Computed values

- RuGeS (#31), Mn substituting for Ru (Mn_Ru), 12.5% Mn substitution: PBEsol+U net spin moment of the cell 3 μB, largest spin moment on one atom 3.575 μB